Simulation summary

[ωB97M-V//r²SCAN+rVV10] Cl-passivated Si(001)-(2×1), reaction Si2H6(g) + Cl* → SiH3* + SiH3Cl(g) (exchange with a surface group; the two bonds swap partners) at a surface Si atom, 2.36 nm² slab cell (remark: not checked against measurements): energy of adsorption before reaction, with negative values for bound states = -0.25 eV, reaction energy after desorption of the gaseous product, relative to the separated reactants = -0.37 eV, pre-desorption reaction energy, from separated reactants to adsorbed products = -0.42 eV